Simulation summary

We ran PBEsol+D3(BJ) on the (101) surface of Ba2Ag in I4/mmm (11.7 Å film) and found that its electronic DOS in a window of about ±0.2 eV centered on the Fermi energy is 1.165 states/eV per atom.

We ran DFT-r2SCAN on the (110) face of Rh₈Pd in I4/mmm (11.4 Å thick) and found that its electronic DOS in a window of about ±0.2 eV centered on the Fermi energy is 1.530 states/eV per atom.

We ran DFT-HSE06 on the (100) face of Mg₂ZrRh in I4/mmm (8.6 Å thick) and found that its electronic DOS in a window of about ±0.2 eV centered on the Fermi energy is 0.628 states/eV per atom.

We ran DFT (LDA) on a (100) film of Ni₂Si (thickness t ≈ 8 Å) and found that its electronic DOS in a window of about ±0.2 eV centered on the Fermi energy is 0.363 states/eV per atom.

We ran DFT (LDA) on Pt₄NiCu₄ in I4/mmm and found that its electronic DOS in a window of about ±0.2 eV centered on the Fermi energy is 0.837 states/eV per atom.

We ran DFT-PBEsol on the (100) face of Ti₂VSi₂ in P4/mbm (6.4 Å thick) and found that its electronic DOS in a window of about ±0.2 eV centered on the Fermi energy is 0.924 states/eV per atom, its spin polarisation near the Fermi level is -4.58 % and its highest spin moment of any atom is 1.071 μ_B.

When AgIn₂Sn₂ in I4mm is calculated with DFT-HSE06, the electronic DOS in a window of about ±0.2 eV centered on the Fermi energy is 0.383 states/eV per atom.

When HfMnAu₄ in P4/mmm is calculated with DFT-r2SCAN, the electronic DOS in a window of about ±0.2 eV centered on the Fermi energy is 0.352 states/eV per atom, the spin polarisation near the Fermi level is 19.45 % and the highest spin moment of any atom is 4.152 μ_B.

When the (001) face of Ti₂Sn in I4/mmm (9.0 Å thick) is calculated with DFT-PBEsol, the electronic DOS in a window of about ±0.2 eV centered on the Fermi energy is 2.395 states/eV per atom.

When the (112̄0) face of V₂IrC in R3m (8.5 Å thick) is calculated with EV93, the electronic DOS in a window of about ±0.2 eV centered on the Fermi energy is 0.844 states/eV per atom.

When the (110) face of LaYNiCu in F4̄3m (4.9 Å thick) is calculated with DFT-PBEsol, the electronic DOS in a window of about ±0.2 eV centered on the Fermi energy is 0.880 states/eV per atom.

When Ti₄MoIr₃ in I4/mmm is calculated with MGGAC, the electronic DOS in a window of about ±0.2 eV centered on the Fermi energy is 0.507 states/eV per atom.

When the (010) face of Mg₂NiGa₃ in Cmcm (12.7 Å thick) is calculated with HSE12, the electronic DOS in a window of about ±0.2 eV centered on the Fermi energy is 0.296 states/eV per atom.

When MnFe₃Co in Imm2 is calculated with DFT-HSE06, the electronic DOS in a window of about ±0.2 eV centered on the Fermi energy is 0.348 states/eV per atom and the spin polarisation near the Fermi level is -44.24 %.

We ran r²SCAN+SOC on the (110) face of V₃PdCu in I4mm (8.5 Å thick) and found that its electronic DOS in a window of about ±0.2 eV centered on the Fermi energy is 0.949 states/eV per atom.

We ran OFR2 on the (11-20) surface of ScVB4 in P6/mmm (9.1 Å film) and found that its electronic DOS in a window of about ±0.2 eV centered on the Fermi energy is 0.312 states/eV per atom.

When the (010) face of HfW₃C₄ in C2/m (7.8 Å thick) is calculated with r²SCAN+SOC, the electronic DOS in a window of about ±0.2 eV centered on the Fermi energy is 0.437 states/eV per atom.

We ran DFT-PBEsol on the (100) face of Nb₃Al₈ in C2/m (4.6 Å thick) and found that its electronic DOS in a window of about ±0.2 eV centered on the Fermi energy is 0.495 states/eV per atom.

When the (110) face of Pt₂Au in I4/mmm (5.9 Å thick) is calculated with BEEF-vdW, the electronic DOS in a window of about ±0.2 eV centered on the Fermi energy is 1.284 states/eV per atom.

When a (110) film of Sr₄ZnIn (thickness t ≈ 8 Å) is calculated with rMS-RPBEl, the electronic DOS in a window of about ±0.2 eV centered on the Fermi energy is 0.876 states/eV per atom.

We ran SG4 on YbAu₂Si₂ in I4/mmm (remark: doubtful) and found that its electronic DOS in a window of about ±0.2 eV centered on the Fermi energy is 0.258 states/eV per atom.

When Co₂Ga₂Sn in P3̄m1 is calculated with r²SCAN+rVV10, the electronic DOS in a window of about ±0.2 eV centered on the Fermi energy is 0.691 states/eV per atom.

When the (010) face of Hf₂Au₈Zn in Immm (9.8 Å thick) is calculated with DFT-PBEsol, the electronic DOS in a window of about ±0.2 eV centered on the Fermi energy is 0.417 states/eV per atom.

We ran DFT-r2SCAN on the (100) face of TiVO₃ in P2₁/m (9.1 Å thick) and found that its electronic DOS in a window of about ±0.2 eV centered on the Fermi energy is 0.372 states/eV per atom, its spin polarisation near the Fermi level is 73.81 % and its highest spin moment of any atom is 1.943 μ_B.

When the (010) face of Sc₆SiSe₃S₂ in C2/m (11.2 Å thick) is calculated with DFT-PBEsol, the electronic DOS in a window of about ±0.2 eV centered on the Fermi energy is 0.579 states/eV per atom.

When the (112̄0) face of Cu₆InSn in P6̄m2 (10.9 Å thick) is calculated with DFT-PBEsol, the electronic DOS in a window of about ±0.2 eV centered on the Fermi energy is 0.386 states/eV per atom.

We ran DFT-HSE06 on the (010) surface of LaY5Sb6 in C2/m (13.1 Å film) and found that its electronic DOS in a window of about ±0.2 eV centered on the Fermi energy is 0.158 states/eV per atom.

We ran DFT-PBEsol on the (001) face of Rh₂Sn in Pnma (4.0 Å thick) and found that its electronic DOS in a window of about ±0.2 eV centered on the Fermi energy is 1.534 states/eV per atom.

We ran DFT-HSE06 on the (112̄0) face of LaPt₂Ga in P6₃/mmc (10.9 Å thick) and found that its electronic DOS in a window of about ±0.2 eV centered on the Fermi energy is 0.399 states/eV per atom.

We ran DFT-PBEsol on La₂Sb in I4/mmm and found that its electronic DOS in a window of about ±0.2 eV centered on the Fermi energy is 1.379 states/eV per atom.

We ran SCAN+rVV10 on the (001) surface of Pt8Ge in I4/mmm (5.9 Å film) and found that its electronic DOS in a window of about ±0.2 eV centered on the Fermi energy is 1.098 states/eV per atom.

We ran r²SCAN+D3(BJ) on the (001) surface of UWC2 in Pnma (11.0 Å film) and found that its electronic DOS in a window of about ±0.2 eV centered on the Fermi energy is 0.957 states/eV per atom.